DFT results

Formula	Space group	Case	Method	Remark	Result	experiment
ordered In<sub>0.25</sub>Ga<sub>0.375</sub>Al<sub>0.375</sub>N	Cm	-	SevenNet-0 (machine-learned potential)	-	lowest zone-center optical phonon frequency (negative if imaginary) 83.51 cm-1	-
ordered W<sub>0.5</sub>Mo<sub>0.5</sub>S<sub>2</sub>	P-6m2	+0.75% biaxial strain in the (0001) plane	GFN1-xTB (tight binding)	doubtful: it relaxed to a cell whose proportions differ from the given one's by over 8%	lowest zone-center optical phonon frequency (negative if imaginary) 22.34 cm-1	-
WMo3O12	Pm	-2.4% biaxial strain in the (001) plane	r2SCAN+rVV10	-	lowest zone-center optical phonon frequency (negative if imaginary) 40.49 cm-1	-
NbCo<sub>2</sub>Ga	P4/mmm	-	PET-OMat-S (machine-learned potential)	-	lowest zone-center optical phonon frequency (negative if imaginary) 142.3 cm-1	-
ordered Rb<sub>0.4</sub>K<sub>0.6</sub>Cl	C2/m	-	SevenNet-0+D3(BJ) (machine-learned potential)	-	lowest zone-center optical phonon frequency (negative if imaginary) 64.72 cm-1	-
Cu<sub>2</sub>ZnHfS<sub>4</sub>	I-4	-	DFT (PBEsol)	-	lowest zone-center optical phonon frequency (negative if imaginary) 63.83 cm-1	-
Ge<sub>5</sub>Sn	P-62m	-	GFN1-xTB (tight binding)	-	lowest zone-center optical phonon frequency (negative if imaginary) 43.67 cm-1	-
AlB2-type MgB2	P6/mmm	+4.5% uniaxial strain along [1-100]	PBEsol+D3(BJ)	-	lowest zone-center optical phonon frequency (negative if imaginary) 333.1 cm-1	-
ZrO<sub>2</sub>	P4<sub>2</sub>/nmc	+1% uniaxial strain along [001]	rigid-ion Morse (force field)	doubtful	lowest zone-center optical phonon frequency (negative if imaginary) 425.8 cm-1	-
PtTa<sub>4</sub>C<sub>4</sub>Sn	P3m1	-	MACE-MPA-0 (machine-learned potential)	-	lowest zone-center optical phonon frequency (negative if imaginary) 28.71 cm-1	-
GaAlCO	P6<sub>3</sub>mc	on the lattice of InAlCO	MACE-MPA-0 (machine-learned potential)	-	lowest zone-center optical phonon frequency (negative if imaginary) -95.50 cm-1	-
Cr<sub>3</sub>Mn<sub>3</sub>Ge<sub>2</sub>	P-6m2	-	MACE-MPA-0 (machine-learned potential)	-	lowest zone-center optical phonon frequency (negative if imaginary) -40.71 cm-1	-
InNiBr<sub>3</sub>	Pnma	-	PET-OMat-S (machine-learned potential)	-	lowest zone-center optical phonon frequency (negative if imaginary) 20.94 cm-1	-
ordered Ga<sub>0.5</sub>Al<sub>0.5</sub>As<sub>0.5</sub>Sb<sub>0.5</sub>	P3m1	-	PW91	-	lowest zone-center optical phonon frequency (negative if imaginary) 49.15 cm-1	-
2H-SiC	P63mc	at 10 GPa	DFT (PBEsol)	-	lowest zone-center optical phonon frequency (negative if imaginary) 251.4 cm-1; average ε<sub>∞</sub> 7.026	SiC (2H, P63mc) at ambient pressure: electronic permittivity 6.84 (along c)
PtCu<sub>2</sub>	P-3m1	+0.5% biaxial strain in the (0001) plane	DFT (PBE)	-	lowest zone-center optical phonon frequency (negative if imaginary) 78.02 cm-1	-
Mn2HgS3	P3m1	-	MACE-MPA-0 (machine-learned potential)	-	lowest zone-center optical phonon frequency (negative if imaginary) 19.49 cm-1	-
MoS<sub>2</sub>	-	sheet, +1.6% uniaxial strain in its plane, at right angles to a shortest lattice vector, other dimensions held	DFT (PBEsol)	-	lowest zone-center optical phonon frequency (negative if imaginary) 282.8 cm-1	-
Sr<sub>3</sub>CdFe<sub>2</sub>O<sub>6</sub>	C2/m	-	PET-OMat-S (machine-learned potential)	-	lowest zone-center optical phonon frequency (negative if imaginary) -56.49 cm-1	-
ordered Zn<sub>0.5</sub>Cd<sub>0.5</sub>Se<sub>0.5</sub>Te<sub>0.5</sub>	P3m1	-	DFT (PBEsol)	-	lowest zone-center optical phonon frequency (negative if imaginary) 38.34 cm-1	-
ordered Cd<sub>0.5</sub>Zn<sub>0.5</sub>S<sub>0.5</sub>Se<sub>0.5</sub>	P3m1	-	DFT (PBE)	-	lowest zone-center optical phonon frequency (negative if imaginary) 45.49 cm-1	-
ordered GaTe<sub>0.5</sub>Se<sub>0.5</sub>	R3m	-	PBE+D4	-	lowest zone-center optical phonon frequency (negative if imaginary) 49.75 cm-1	-
LuAgSSe	I41md	-	PET-MAD-S 1.6 (machine-learned potential)	-	lowest zone-center optical phonon frequency (negative if imaginary) 26.04 cm-1	-
MoAsBr	P-6m2	-	rVV10	-	lowest zone-center optical phonon frequency (negative if imaginary) 22.37 cm-1	-
Ta<sub>4</sub>CN	P31m	-	SevenNet-0 (machine-learned potential)	-	lowest zone-center optical phonon frequency (negative if imaginary) 61.84 cm-1	-
AuGaSeTe	P4mm	-	PET-OMat-S (machine-learned potential)	-	lowest zone-center optical phonon frequency (negative if imaginary) 18.00 cm-1	-
beta-tridymite SiO<sub>2</sub>	-	+0.8% uniaxial strain along [0001]	PET-OMAD-S (machine-learned potential)	-	lowest zone-center optical phonon frequency (negative if imaginary) -84.32 cm-1	-
HfWO<sub>5</sub>	I4mm	-	MACE-MPA-0 (machine-learned potential)	-	lowest zone-center optical phonon frequency (negative if imaginary) -130.9 cm-1	-
Mg2SeTe	Pmn21	-	PBEsol+D3	-	lowest zone-center optical phonon frequency (negative if imaginary) 42.91 cm-1	-
1T-SnSe<sub>2</sub>	-	at 2 GPa	DFT-LDA	-	lowest zone-center optical phonon frequency (negative if imaginary) 140.5 cm-1	-
NbMo<sub>7</sub>N<sub>8</sub>	P3m1	-	PET-OMat-S (machine-learned potential)	-	lowest zone-center optical phonon frequency (negative if imaginary) -68.97 cm-1	-
ordered Sc<sub>1.5</sub>Ga<sub>0.5</sub>YN<sub>3</sub>	R3	-	DFT (PBE)	-	lowest zone-center optical phonon frequency (negative if imaginary) 121.3 cm-1; average ε<sub>∞</sub> 6.903; mean long-wavelength refractive index 2.627; Δn (n<sub>e</sub> − n<sub>o</sub>) 0.148	-